Q: What does PBE give for hexagonal AuCo2Sn (space group P-6m2) (magnetic moments reversed on every other (0001) plane) (remark: doubtful: it includes the strain energy of another functional's geometry)?
A: The energy relative to the ferromagnetically initialized state is 205.7 meV per Co atom.

Q: What does LAK give for tetragonal ordered Ba0.5Ca0.5ZrO3 (space group P4/mmm)?
A: The volume is 15 Å3/atom.

Task: estimate the PBEsol result for In2Ga3PAs4 (space group R3m) (at 6 GPa).
Answer: volume 23 Å3/atom

Task: estimate the LDA result for rhombohedral NaBiO3 (space group R3c).
Answer: elastic stiffness coefficient c33 140.8 GPa, elastic stiffness coefficient c44 61.68 GPa, Hill-averaged Poisson ratio 0.277, polycrystalline P-wave velocity 4.965 km s⁻¹, transverse wave speed cT in a polycrystalline solid 2.756 km s⁻¹ and elastic-constant Debye temperature TD 387.2 K

In experiments on MgTe (P63mc), the band gap is 3.49 eV (β, wurtzite, direct).
Q: What does rSCAN give for wurtzite MgTe (space group P63mc)?
A: The calculated Eg (direct) is 2.997 eV.

Q: What does PBEsol give for trigonal ordered Mg0.5Zn0.5Se (space group P3m1)?
A: The enthalpy of formation is -0.9 eV/atom.

Q: What does AM05 give for TaMoC2 (space group R-3m)?
A: The calculated band gap is 0.0 eV.

Task: estimate the MACE-MPA-0 (machine-learned potential) result for trigonal ordered In1.5Al1.5N2As (space group P3m1).
Answer: enthalpy of formation -0.3 eV/atom